compound & symmetry & theory & result \\
\hline
K2CuTaSe4 & Fddd, no. 70 & r2SCAN+rVV10 & ρ_calc 4.66 g/cm3; E_hull (compound itself excluded from the hull) -9 meV atom⁻¹; cohesive energy 4.23 eV per atom \\
Re3Ni & P63/mmc, no. 194 & r²SCAN & ρ_calc 18.92 g/cm3; E_hull (compound itself excluded from the hull) -102 meV atom⁻¹; cohesive energy 6.82 eV per atom; density of states at the Fermi level 0.34 per eV per atom \\
rock-salt thorium monoarsenide & - & r2SCAN+rVV10 & ρ_calc 9.48 g/cm3; E_hull (compound itself excluded from the hull) -220 meV atom⁻¹; cohesive energy 6.31 eV per atom; density of states at the Fermi level 0.64 per eV per atom \\
KNaO & P4/nmm & r²SCAN & ρ_calc 2.67 g/cm3; E_hull (compound itself excluded from the hull) 2 meV atom⁻¹; cohesive energy 2.85 eV per atom \\